With ωB97M-V/SMD//B3LYP-D4, we obtain for the first transition state in the aqueous cleavage of the Ge-N bond of GeF3-NHGe(OH)3 (a cluster model of the oxidised surface of a nitride of Ge) by H2O2 (keeping its O-O bond) (3 further explicit waters, etchant at 1 mol/L, associative path; at this point: Ge-O forms) a bond order (Wiberg) of the Ge–N linkage to the departing fragment of 0.90, an intrinsic atomic orbital (IAO) charge on the Ge center of 1.91 e and an intrinsic atomic orbital (IAO) charge of the departing nitrogen of -1.07 e.